Computed values

niobium (Nb) (Im3̄m), Cu impurity
functional: r2SCAN
remark: this method missed its lab check on differences between solutes
activation energy for vacancy-mediated diffusion at equilibrium, referenced to the most stable site: 3.59 eV

tungsten (W) (Im3̄m), Na impurity
functional: optB86b-vdW on r2SCAN geometries
remark: the same calculation in r2SCAN missed its lab check on differences between solutes
activation energy for vacancy-mediated diffusion at equilibrium, referenced to the most stable site: 4.74 eV

tantalum (Ta) (Im3̄m), Na impurity
functional: r2SCAN
remark: this method missed its lab check on differences between solutes
activation energy for vacancy-mediated diffusion at equilibrium, referenced to the most stable site: 3.48 eV

molybdenum (Mo) (Im3̄m), Si impurity
functional: optB86b-vdW on r2SCAN geometries
remark: the same calculation in r2SCAN missed its lab check on differences between solutes
activation energy for vacancy-mediated diffusion at equilibrium, referenced to the most stable site: 4.00 eV

copper (Cu) (Fm3̄m), Co impurity
functional: r2SCAN
remark: this method missed its lab check on differences between solutes
activation energy for vacancy-mediated diffusion at equilibrium, referenced to the most stable site: 1.98 eV

iridium (Ir) (Fm3̄m), Si impurity
functional: PBEsol on r2SCAN geometries
remark: the same calculation in r2SCAN missed its lab check on differences between solutes
activation energy for vacancy-mediated diffusion at equilibrium, referenced to the most stable site: 3.60 eV